Simulation summary

Sn2BiSb3Te8 (R3m) by rVV10 → c<sub>33</sub> 46.29 GPa, c<sub>44</sub> 29.17 GPa, Poisson's ratio from the Hill-averaged bulk and shear moduli 0.248
LaAuAgGe2 (I-4m2) by HSE06 hybrid DFT → c<sub>33</sub> 148.0 GPa, c<sub>44</sub> 61.76 GPa, Poisson's ratio from the Hill-averaged bulk and shear moduli 0.276
ordered LaIr<sub>2</sub>In<sub>0.5</sub>Ga<sub>1.5</sub> (P-4m2) by HSE12s → c<sub>33</sub> 207.1 GPa, c<sub>44</sub> 32.33 GPa, Poisson's ratio from the Hill-averaged bulk and shear moduli 0.372
Ti<sub>4</sub>PdAu (P4/mmm) by DFT (PBEsol) → c<sub>33</sub> 160.9 GPa, c<sub>44</sub> 95.53 GPa, Poisson's ratio from the Hill-averaged bulk and shear moduli 0.339, longitudinal sound speed in the polycrystalline material 5.129 km s⁻¹, transverse acoustic velocity v<sub>T</sub> in polycrystalline form 2.534 km s⁻¹, θ<sub>D</sub> from the mean sound velocity 335.5 K
CoNiCuAl<sub>2</sub> (P3m1) by DFT (PBEsol) → c<sub>33</sub> 310.0 GPa, c<sub>44</sub> 47.03 GPa, Poisson's ratio from the Hill-averaged bulk and shear moduli 0.322, longitudinal sound speed in the polycrystalline material 6.167 km s⁻¹, transverse acoustic velocity v<sub>T</sub> in polycrystalline form 3.162 km s⁻¹, θ<sub>D</sub> from the mean sound velocity 449.6 K
CsSrBiBr<sub>6</sub> (P312) by DFT (PBEsol) → c<sub>33</sub> 7.56 GPa, c<sub>44</sub> 4.42 GPa, Poisson's ratio from the Hill-averaged bulk and shear moduli 0.347, longitudinal sound speed in the polycrystalline material 1.863 km s⁻¹, transverse acoustic velocity v<sub>T</sub> in polycrystalline form 0.901 km s⁻¹, θ<sub>D</sub> from the mean sound velocity 85.58 K
CaAuSb (P6<sub>3</sub>mc) by DFT (PBEsol) → c<sub>33</sub> 69.05 GPa, c<sub>44</sub> 40.12 GPa, Poisson's ratio from the Hill-averaged bulk and shear moduli 0.282, longitudinal sound speed in the polycrystalline material 3.610 km s⁻¹, transverse acoustic velocity v<sub>T</sub> in polycrystalline form 1.989 km s⁻¹, θ<sub>D</sub> from the mean sound velocity 229.8 K
Y<sub>3</sub>Pt<sub>2</sub>AuZn<sub>3</sub> (P-62m) by DFT (PBEsol) → c<sub>33</sub> 133.4 GPa, c<sub>44</sub> 47.21 GPa, Poisson's ratio from the Hill-averaged bulk and shear moduli 0.348, longitudinal sound speed in the polycrystalline material 3.973 km s⁻¹, transverse acoustic velocity v<sub>T</sub> in polycrystalline form 1.919 km s⁻¹, θ<sub>D</sub> from the mean sound velocity 239.6 K
SrAuZn<sub>3</sub> (I4mm) by DFT (PBEsol) → c<sub>33</sub> 91.84 GPa, c<sub>44</sub> 27.12 GPa, Poisson's ratio from the Hill-averaged bulk and shear moduli 0.362, longitudinal sound speed in the polycrystalline material 3.407 km s⁻¹, transverse acoustic velocity v<sub>T</sub> in polycrystalline form 1.583 km s⁻¹, θ<sub>D</sub> from the mean sound velocity 195.1 K
ScPt<sub>4</sub>Al<sub>3</sub> (R-3m) by DFT (PBEsol) → c<sub>33</sub> 141.1 GPa, c<sub>44</sub> 61.81 GPa, Poisson's ratio from the Hill-averaged bulk and shear moduli 0.335, longitudinal sound speed in the polycrystalline material 4.339 km s⁻¹, transverse acoustic velocity v<sub>T</sub> in polycrystalline form 2.162 km s⁻¹, θ<sub>D</sub> from the mean sound velocity 290.5 K
TiNbMn4 (P-3m1) by DFT (PBEsol) → c<sub>33</sub> 382.5 GPa, c<sub>44</sub> 68.08 GPa, ω<sub>max</sub>(Γ) of the simulation cell 351.5 cm^-1, Poisson's ratio from the Hill-averaged bulk and shear moduli 0.375, longitudinal sound speed in the polycrystalline material 6.554 km s⁻¹, transverse acoustic velocity v<sub>T</sub> in polycrystalline form 2.927 km s⁻¹
VAu<sub>3</sub> (P4/nmm) by DFT (PBEsol) → c<sub>33</sub> 191.6 GPa, c<sub>44</sub> 75.54 GPa, Poisson's ratio from the Hill-averaged bulk and shear moduli 0.410
LaRuIrB<sub>2</sub> (I-4m2) by DFT (PBEsol) → c<sub>33</sub> 176.2 GPa, c<sub>44</sub> 43.35 GPa, Poisson's ratio from the Hill-averaged bulk and shear moduli 0.255, longitudinal sound speed in the polycrystalline material 4.953 km s⁻¹, transverse acoustic velocity v<sub>T</sub> in polycrystalline form 2.841 km s⁻¹, θ<sub>D</sub> from the mean sound velocity 378.1 K
YScZnIn (P4<sub>2</sub>/mmc) by DFT (PBEsol) → c<sub>33</sub> 91.04 GPa, c<sub>44</sub> 59.52 GPa, Poisson's ratio from the Hill-averaged bulk and shear moduli 0.285, longitudinal sound speed in the polycrystalline material 4.464 km s⁻¹, transverse acoustic velocity v<sub>T</sub> in polycrystalline form 2.449 km s⁻¹, θ<sub>D</sub> from the mean sound velocity 290.1 K
RuSn<sub>5</sub>Pb<sub>3</sub> (P-62m) by DFT (PBEsol) → c<sub>33</sub> 74.95 GPa, c<sub>44</sub> 22.04 GPa, ω<sub>max</sub>(Γ) of the simulation cell 179.1 cm^-1, Poisson's ratio from the Hill-averaged bulk and shear moduli 0.401, longitudinal sound speed in the polycrystalline material 2.783 km s⁻¹, transverse acoustic velocity v<sub>T</sub> in polycrystalline form 1.133 km s⁻¹
Lu2MoO6 (I-42m) by DFT (PBEsol) → c<sub>33</sub> 229.5 GPa, c<sub>44</sub> 38.60 GPa, Poisson's ratio from the Hill-averaged bulk and shear moduli 0.353, longitudinal sound speed in the polycrystalline material 5.199 km s⁻¹, transverse acoustic velocity v<sub>T</sub> in polycrystalline form 2.476 km s⁻¹, θ<sub>D</sub> from the mean sound velocity 349.7 K
Rh2In2Sn (P-3m1) by DFT (PBEsol) → c<sub>33</sub> 226.8 GPa, c<sub>44</sub> 52.88 GPa, Poisson's ratio from the Hill-averaged bulk and shear moduli 0.327, longitudinal sound speed in the polycrystalline material 4.624 km s⁻¹, transverse acoustic velocity v<sub>T</sub> in polycrystalline form 2.346 km s⁻¹, θ<sub>D</sub> from the mean sound velocity 294.2 K
MgZrRh (P4/nmm) by DFT (PBEsol) → c<sub>33</sub> 98.76 GPa, c<sub>44</sub> 67.68 GPa, Poisson's ratio from the Hill-averaged bulk and shear moduli 0.244, longitudinal sound speed in the polycrystalline material 4.905 km s⁻¹, transverse acoustic velocity v<sub>T</sub> in polycrystalline form 2.855 km s⁻¹, θ<sub>D</sub> from the mean sound velocity 360.8 K
K<sub>2</sub>CdGeO<sub>4</sub> (I-4) by DFT (PBEsol) → c<sub>33</sub> 42.90 GPa, c<sub>44</sub> 26.33 GPa, Poisson's ratio from the Hill-averaged bulk and shear moduli 0.364, longitudinal sound speed in the polycrystalline material 4.136 km s⁻¹, transverse acoustic velocity v<sub>T</sub> in polycrystalline form 1.915 km s⁻¹, θ<sub>D</sub> from the mean sound velocity 252.0 K
Ge<sub>5</sub>C<sub>3</sub> (I-42m) by GFN1-xTB (tight binding) → c<sub>33</sub> 196.1 GPa, c<sub>44</sub> 86.81 GPa, ω<sub>max</sub>(Γ) of the simulation cell 538.5 cm^-1, Poisson's ratio from the Hill-averaged bulk and shear moduli 0.252, empirical Vickers hardness estimate 10.99 GPa, longitudinal sound speed in the polycrystalline material 6.333 km s⁻¹
Fe<sub>11</sub>Co (P-6m2) by HSE06 hybrid DFT → c<sub>33</sub> 659.9 GPa, c<sub>44</sub> 186.2 GPa, Poisson's ratio from the Hill-averaged bulk and shear moduli 0.241
TiTaW<sub>2</sub>Mo<sub>4</sub> (R-3m) by DFT (PBEsol) → c<sub>33</sub> 390.7 GPa, c<sub>44</sub> 121.9 GPa, Poisson's ratio from the Hill-averaged bulk and shear moduli 0.320
NbMoSi (P-62m) by DFT (PBEsol) → c<sub>33</sub> 335.6 GPa, c<sub>44</sub> 143.4 GPa, Poisson's ratio from the Hill-averaged bulk and shear moduli 0.280, longitudinal sound speed in the polycrystalline material 7.032 km s⁻¹, transverse acoustic velocity v<sub>T</sub> in polycrystalline form 3.889 km s⁻¹, θ<sub>D</sub> from the mean sound velocity 521.8 K
RhBiS2 (R-3m) by HISS → c<sub>33</sub> 244.5 GPa, c<sub>44</sub> 9.41 GPa, Poisson's ratio from the Hill-averaged bulk and shear moduli 0.376
Pt<sub>4</sub>Ag (I4/m) by r2SCAN meta-GGA → c<sub>33</sub> 274.1 GPa, c<sub>44</sub> 97.34 GPa, Poisson's ratio from the Hill-averaged bulk and shear moduli 0.393, longitudinal sound speed in the polycrystalline material 3.930 km s⁻¹, transverse acoustic velocity v<sub>T</sub> in polycrystalline form 1.649 km s⁻¹, θ<sub>D</sub> from the mean sound velocity 222.2 K
NiAu2Zn3 (P4/mmm) by DFT (PBEsol) → c<sub>33</sub> 163.7 GPa, c<sub>44</sub> 65.52 GPa, Poisson's ratio from the Hill-averaged bulk and shear moduli 0.414
Ag9Cu (P4/mmm) by DFT (PBEsol) → c<sub>33</sub> 148.9 GPa, c<sub>44</sub> 54.50 GPa, Poisson's ratio from the Hill-averaged bulk and shear moduli 0.358, longitudinal sound speed in the polycrystalline material 4.046 km s⁻¹, transverse acoustic velocity v<sub>T</sub> in polycrystalline form 1.903 km s⁻¹, θ<sub>D</sub> from the mean sound velocity 252.4 K
CsRu<sub>2</sub>P<sub>2</sub> (I4/mmm) by HSE06 hybrid DFT → c<sub>33</sub> 58.34 GPa, c<sub>44</sub> 17.99 GPa, Poisson's ratio from the Hill-averaged bulk and shear moduli 0.246, longitudinal sound speed in the polycrystalline material 4.285 km s⁻¹, transverse acoustic velocity v<sub>T</sub> in polycrystalline form 2.487 km s⁻¹, θ<sub>D</sub> from the mean sound velocity 289.8 K
W<sub>2</sub>MoN<sub>3</sub> (P-6m2) by DFT (PBEsol) → c<sub>33</sub> 732.5 GPa, c<sub>44</sub> 112.9 GPa, Poisson's ratio from the Hill-averaged bulk and shear moduli 0.310, longitudinal sound speed in the polycrystalline material 6.672 km s⁻¹, transverse acoustic velocity v<sub>T</sub> in polycrystalline form 3.502 km s⁻¹, θ<sub>D</sub> from the mean sound velocity 540.6 K
LaCu<sub>2</sub>Zn<sub>4</sub> (I4/mmm) by DFT (PBEsol) → c<sub>33</sub> 199.0 GPa, c<sub>44</sub> 38.52 GPa, Poisson's ratio from the Hill-averaged bulk and shear moduli 0.298, longitudinal sound speed in the polycrystalline material 4.430 km s⁻¹, transverse acoustic velocity v<sub>T</sub> in polycrystalline form 2.378 km s⁻¹, θ<sub>D</sub> from the mean sound velocity 315.5 K
Nb<sub>7</sub>Rh<sub>6</sub> (R-3m) by DFT (PBEsol) → c<sub>33</sub> 425.3 GPa, c<sub>44</sub> 80.79 GPa, Poisson's ratio from the Hill-averaged bulk and shear moduli 0.303, longitudinal sound speed in the polycrystalline material 6.162 km s⁻¹, transverse acoustic velocity v<sub>T</sub> in polycrystalline form 3.278 km s⁻¹, θ<sub>D</sub> from the mean sound velocity 434.4 K
Pt<sub>3</sub>Cu<sub>2</sub> (R-3m) by DFT (PBEsol) → c<sub>33</sub> 363.6 GPa, c<sub>44</sub> 59.11 GPa, Poisson's ratio from the Hill-averaged bulk and shear moduli 0.340, longitudinal sound speed in the polycrystalline material 4.549 km s⁻¹, transverse acoustic velocity v<sub>T</sub> in polycrystalline form 2.238 km s⁻¹, θ<sub>D</sub> from the mean sound velocity 312.4 K